Computed values

Crystal & Space group & System & measured & Method & Remark & Result \\
\hline
Y₂ZrBeB₅ & P-6m2 & - & - & r2SCAN & - & net magnetic moment 0.00 μB per atom \\
NaInSb₄ (1 1 0) & F222 & - & - & r2SCAN+rVV10 & perhaps lowered by a distortion & surface energy 0.48 J/m² \\
Gd₂CuTiO₆ & P2₁/m & - & - & r2SCAN+U & - & volume 11.7 Å³ per atom \\
ordered Hg₀.₅Zn₀.₅Te & Pna2₁ & - & - & strained cells' levels (r2SCAN, without spin-orbit coupling) & - & holes' deformation potential 2.6 eV \\
2H-CuScO₂ & P6₃/mmc & - & - & r2SCAN with the gap of HSE06, with independent particles & - & highest principal long-wave refractive index 2.24; energy of the single oscillator that stands for its dispersion 6.4 eV \\
Ba₂NiTeO₆ & P-3m1 & - & - & r2SCAN+U & - & shear modulus 66 GPa; Young's modulus 167 GPa \\
In₄BiTe₂ & I4₁/amd & - & - & r2SCAN+rVV10, from the optical spectrum & - & plasma energy of the free electrons 3.48 eV \\
ordered CsMg₀.₅Hg₀.₅Br₃ (2 1 0) & Fm-3m & another cut & - & r2SCAN+rVV10 & perhaps lowered by a distortion & surface energy 0.28 J/m² \\
AgInS₂ & P-4m2 & temperature: 600, bands: hse06, carriers: holes, doping: 19 & - & strained cells' levels (r2SCAN, without spin-orbit coupling) & - & holes' deformation potential 2.8 eV \\
Al₄SiO₈ & P-4m2 & - & Al4SiO8 (mullite, Pbam): band gap = 7.7 eV (single crystal, electron energy loss) & HSE06 & - & computed least direct gap 7.42 eV \\
RuW₂Te₄ & P-1 & start: r²SCAN, carriers: electrons & - & G0W0@r2SCAN, with spin-orbit coupling where it matters, averaged at 300 K, over all directions & - & mean electron mass by G0W0 0.87 mₑ \\
Na₃Li₂Ge₃ & P6₃/mcm & - & - & r2SCAN & - & width of the hyperbolic range of photon energy 0.00 eV; chroma C* 14; lightness L* 79; redness a* 6; yellowness b* 12; least plasma energy over polarisations 2.11 eV \\